We ran DFT-r2SCAN on monoclinic V5Se4 (C2/m) and found that its bulk modulus is 61 GPa.